Calculated properties

Task: estimate the PBE0-D3(BJ)//ωB97X-D3(BJ) result for the dissociative attachment process e + C$_3$F$_6$ → F⁻ + CF$_3$CFCF in the gas phase (parent molecule: hexafluoropropene) (remark: not checked against measurements).
Answer: thermodynamic threshold energy at 0 K 2.11 eV

Task: estimate the PBE0-D3(BJ)//ωB97X-D3(BJ) result for the gas-phase dissociative ionization e⁻ + OsOF3 → OsOF2 + F⁺ + 2 e⁻ (remark: not checked against measurements).
Answer: thermodynamic threshold energy at 0 K 21.01 eV

Task: estimate the PBE0-D3(BJ)//ωB97X-D3(BJ) result for the gas-phase ion-pair formation e⁻ + BH(OEt) → B(OEt)⁺ + H⁻ + e⁻ (remark: not checked against measurements).
Answer: thermodynamic threshold energy at 0 K 10.52 eV

Task: estimate the CCSD(T)//ωB97X-D3(BJ) result for the gas-phase dissociative ionization e⁻ + AlMe2(OSiH3) → AlMe2⁺ + SiH3O + 2 e⁻ (remark: not checked against measurements).
Answer: thermodynamic threshold energy at 0 K 12.18 eV

Task: estimate the CCSD(T)//ωB97X-D3(BJ) result for the LaH$_2$ + H⁺ + 2e⁻ channel in the electron ionization of gas-phase LaH$_3$ (remark: not checked against measurements).
Answer: thermodynamic threshold energy at 0 K 16.50 eV

Task: estimate the CCSD(T)//ωB97X-D3(BJ) result for the B(AsH$_3$) + H⁺ + 2e⁻ channel in the electron ionization of gas-phase BH(AsH$_3$) (remark: not checked against measurements; a ground state's spin is unsure; a species has a lower, rearranged form; the neutral has a lower form).
Answer: thermodynamic threshold energy at 0 K 17.10 eV

Task: estimate the r2SCAN-D4//ωB97X-D3(BJ) result for the gas-phase ion-pair formation e⁻ + iBu → CH3CH(CH)CH3⁺ (rearranged) + H⁻ + e⁻ (parent molecule: isobutyl radical) (remark: not checked against measurements).
Answer: thermodynamic threshold energy at 0 K 9.42 eV

Q: What does ωB97M-V//ωB97X-D3(BJ) give for the gas-phase dissociative electron attachment e⁻ + SnH2(OMe)2 → SnH(OMe)2 + H⁻ (remark: not checked against measurements)?
A: The thermodynamic threshold energy at 0 K is 2.31 eV.

Task: estimate the CCSD(T)//ωB97X-D3(BJ) result for the FeO + Cl⁺ + 2e⁻ channel in the electron ionization of gas-phase FeOCl (remark: not checked against measurements; some of this molecule's thresholds have a large triples correction; a ground state's spin is unsure).
Answer: thermodynamic threshold energy at 0 K 17.09 eV

Task: estimate the PBE0-D3(BJ)//ωB97X-D3(BJ) result for the gas-phase dissociative ionization e⁻ + iPrNH2 → (CH3)2CNH2 + H⁺ + 2 e⁻ (parent molecule: isopropylamine).
Answer: thermodynamic threshold energy at 0 K 17.24 eV

Q: What does B2GP-PLYP-D3(BJ)//ωB97X-D3(BJ) give for the gas-phase ion-pair formation e⁻ + dmamp → (CH3)2NCH2C(CH3)2⁺ (rearranged) + O⁻ + e⁻ (parent molecule: 1-dimethylamino-2-methyl-2-propoxyl radical) (remark: not checked against measurements)?
A: The thermodynamic threshold energy at 0 K is 7.78 eV.

Task: estimate the CCSD(T)//ωB97X-D3(BJ) result for the RuF + F⁺ + 2e⁻ channel in the electron ionization of gas-phase RuF$_2$ (remark: not checked against measurements).
Answer: thermodynamic threshold energy at 0 K 22.67 eV

Task: estimate the r2SCAN-D4//ωB97X-D3(BJ) result for dissociative electron ionisation of isolated CoI(CO)$_3$ (products: CoI(CO)$_2$, CO⁺, 2 e⁻) (remark: not checked against measurements; a ground state's spin is unsure).
Answer: thermodynamic threshold energy at 0 K 15.12 eV

Q: What does r2SCAN-D4//ωB97X-D3(BJ) give for the gas-phase dissociative electron attachment e⁻ + H2SO4 → HOSO3 + H⁻ (parent molecule: sulfuric acid) (remark: not checked against measurements)?
A: The thermodynamic threshold energy at 0 K is 3.56 eV.

Task: estimate the PBE0-D3(BJ)//ωB97X-D3(BJ) result for the gas-phase dissociative ionization e⁻ + Nb(NtBu)Cl → Nb(NtBu) + Cl⁺ + 2 e⁻ (remark: not checked against measurements).
Answer: thermodynamic threshold energy at 0 K 17.61 eV

Task: estimate the B2GP-PLYP-D3(BJ)//ωB97X-D3(BJ) result for the gas-phase ion-pair formation e⁻ + SiMe(OMe)2 → Si(OMe)2⁺ + CH3⁻ + e⁻ (remark: not checked against measurements).
Answer: thermodynamic threshold energy at 0 K 10.13 eV

Task: estimate the CCSD(T)//ωB97X-D3(BJ) result for the AuBr$_2$⁺ (rearranged) + Br + 2e⁻ channel in the electron ionization of gas-phase AuBr$_3$ (remark: not checked against measurements; a ground state's spin is unsure).
Answer: thermodynamic threshold energy at 0 K 11.05 eV

Q: What does B2GP-PLYP-D3(BJ)//ωB97X-D3(BJ) give for the gas-phase ion-pair formation e⁻ + B(OH) → B⁺ + OH⁻ + e⁻ (remark: not checked against measurements)?
A: The thermodynamic threshold energy at 0 K is 13.40 eV.

Q: What does PBE0-D3(BJ)//ωB97X-D3(BJ) give for the Au(C$_2$H$_4$) + Cl⁺ + 2e⁻ channel in the electron ionization of gas-phase AuCl(C$_2$H$_4$) (remark: not checked against measurements)?
A: The thermodynamic threshold energy at 0 K is 17.49 eV.

Task: estimate the CCSD(T)//ωB97X-D3(BJ) result for H-atom loss on electron ionization of gaseous CuH$_2$ (products: CuH⁺ + H + 2 e⁻) (remark: not checked against measurements).
Answer: thermodynamic threshold energy at 0 K 10.69 eV

Q: What does r2SCAN-D4//ωB97X-D3(BJ) give for the gas-phase dissociative electron attachment e⁻ + PHEt → PEt⁻ + H (remark: not checked against measurements)?
A: The thermodynamic threshold energy at 0 K is 2.46 eV.

Task: estimate the CCSD(T)//ωB97X-D3(BJ) result for Cl-atom loss on electron ionization of gaseous CoOCl (products: CoO⁺ + Cl + 2 e⁻) (remark: not checked against measurements; some of this molecule's thresholds have a large triples correction).
Answer: thermodynamic threshold energy at 0 K 12.71 eV

Task: estimate the CCSD(T)//ωB97X-D3(BJ) result for O-atom loss on electron ionization of gaseous RuOI$_2$ (products: RuI$_2$⁺ + O + 2 e⁻) (remark: not checked against measurements; some of this molecule's thresholds have a large triples correction; a ground state's spin is unsure).
Answer: thermodynamic threshold energy at 0 K 13.39 eV

Q: What does r2SCAN-D4//ωB97X-D3(BJ) give for the gas-phase dissociative electron attachment e⁻ + GeHMe2 → GeHMe + CH3⁻ (remark: not checked against measurements)?
A: The thermodynamic threshold energy at 0 K is 2.26 eV.

Q: What does CCSD(T)//ωB97X-D3(BJ) give for the dissociative attachment of a free electron to OsO$_2$Cl$_2$ (gas phase, products OsOCl$_2$⁻ and O) (remark: not checked against measurements; a large triples correction)?
A: The thermodynamic threshold energy at 0 K is 2.38 eV.

Q: What does CCSD(T)//ωB97X-D3(BJ) give for the dipolar dissociation (DD) channel e + RhI$_3$ → I⁻ + [RhI$_2$]⁺ + e (gas phase, rearranged cation) (remark: not checked against measurements; some of this molecule's thresholds have a large triples correction; a ground state's spin is unsure)?
A: The thermodynamic threshold energy at 0 K is 7.56 eV.

Task: estimate the CCSD(T)//ωB97X-D3(BJ) result for the gas-phase dissociative electron attachment e⁻ + C3H8 → iPr⁻ + H (parent molecule: propane) (remark: not checked against measurements).
Answer: thermodynamic threshold energy at 0 K 4.38 eV

Task: estimate the B2GP-PLYP-D3(BJ)//ωB97X-D3(BJ) result for the NbFCl$_3$ + F⁺ + 2e⁻ channel in the electron ionization of gas-phase NbF$_2$Cl$_3$ (remark: not checked against measurements).
Answer: thermodynamic threshold energy at 0 K 22.16 eV

Q: What does ωB97M-V//ωB97X-D3(BJ) give for the gas-phase dissociative electron attachment e⁻ + PhCF3 → C7H4F3⁻ (SMILES FC(F)(F)c1[c]cccc1) + H (parent molecule: trifluoromethylbenzene) (remark: not checked against measurements)?
A: The thermodynamic threshold energy at 0 K is 3.09 eV.

Task: estimate the ωB97M-V//ωB97X-D3(BJ) result for the gas-phase dissociative ionization e⁻ + GaMe2(acac) → GaMe(acac) + CH3⁺ + 2 e⁻ (acac: acetylacetonato) (remark: not checked against measurements).
Answer: thermodynamic threshold energy at 0 K 13.12 eV

Q: What does ωB97M-V//ωB97X-D3(BJ) give for the SiHBr + H⁺ + 2e⁻ channel in the electron ionization of gas-phase SiH$_2$Br (remark: not checked against measurements)?
A: The thermodynamic threshold energy at 0 K is 15.82 eV.

Q: What does B2GP-PLYP-D3(BJ)//ωB97X-D3(BJ) give for the gas-phase dissociative electron attachment e⁻ + SnMe2(CF3) → SnMe(CF3) + CH3⁻ (remark: not checked against measurements)?
A: The thermodynamic threshold energy at 0 K is 1.56 eV.